Calculated properties

S substituting for Cu at the Σ5 (310)[001] symmetric tilt grain boundary in θ-CuAl2, substituting for Cu 2.6 Å from the boundary plane, one solute atom per 0.91 nm² by r²SCAN (remark: not checked against measurements; the solute relaxes over 1 Å off that site) => bulk-to-segregation-site energy difference for the solute, substitutional in bulk CuAl2 as reference (negative = exothermic segregation) -0.09 eV